{"formula": "Na3HTe", "sg": "P6_3/mmc", "xc": "DFT-r2SCAN", "formation energy per atom [eV per atom]": -0.8}
{"formula": "LaPtSi", "sg": "I4_1md", "xc": "DFT-r2SCAN", "crystal density [g/cm3]": 9.00, "E_compound − E_competing phases [meV/atom]": -70, "DOS(E_F) [per eV per atom]": 0.64}
{"formula": "barium zinc oxysulfide (BaZnOS)", "sg": "Cmcm", "xc": "r2SCAN+rVV10", "static dielectric constant ε_0": 14}
{"formula": "silicon(IV) oxide (SiO2)", "sg": "Pna2_1", "xc": "r2SCAN+rVV10", "formation energy per atom [eV per atom]": -3.0, "experiment": "SiO2 (alpha quartz, P3121): formation enthalpy -910.94 kJ/mol"}
{"formula": "KSbBr2F4", "sg": "P4_2/m", "xc": "DFT-r2SCAN", "mean atomic volume [Å³/atom]": 26}
{"formula": "diboron trioxide (B2O3)", "sg": "P3_2", "xc": "DFT-r2SCAN", "crystal density [g/cm3]": 3.18, "E_compound − E_competing phases [meV/atom]": 51, "cohesive energy (E_coh) [eV per atom]": 6.67, "experiment": "B2O3 (amorphous): density 1.8 g/cm³; B2O3 (hexagonal, P3121): cohesive energy 6.4718 eV per atom (0 K)"}
{"formula": "tristrontium diarsenate (Sr3(AsO4)2)", "sg": "R-3m", "xc": "DFT-r2SCAN", "electron effective mass [m_0]": 0.43}
{"formula": "Ta3Ir3ZnSb2", "sg": "Imm2", "xc": "DFT-HSE06", "theoretical smallest direct band-gap energy E_g,dir [eV]": 1.42, "crystal density [g/cm3]": 13.84, "E_compound − E_competing phases [meV/atom]": -37}